1. NbV2Au9 in P-3m1: optB86b-vdW (remark: doubtful: it includes the strain energy of another functional's geometry) energy of mixing from VAu3 and NbAu3 in the Pm-3m structure -0.799 meV/atom